Crystal; Symmetry; Method; Bulk modulus B [GPa]
Al₄TeSe₂S; #157; MACE-MPA-0+D3(BJ) (machine-learned potential); 31